Calculated properties

Crystal & Symmetry & Theory & Remark & Result \\
\hline
trigonal CdPb$_4$SnTe$_6$ & P-3m1, no. 164 & N12 & - & hole effective mass m$_h$* harmonically averaged over directions 0.168 m₀ \\
triclinic Br$_5$ClGa$_2$Rb$_2$ & P1, no. 1 & LDA & doubtful & hole effective mass m$_h$* harmonically averaged over directions 1.878 m₀ \\
Mg2CdZnTe4 & Amm2 & r2SCAN-L & - & hole effective mass m$_h$* harmonically averaged over directions 0.399 m₀ \\
Mg4SiGeO8 & P3m1 & LDA & - & hole effective mass m$_h$* harmonically averaged over directions 3.754 m₀; ΔE$_{mix}$ vs. P-3m1 Mg$_2$SiO$_4$ and P-3m1 Mg$_2$GeO$_4$ 1.564 meV/atom \\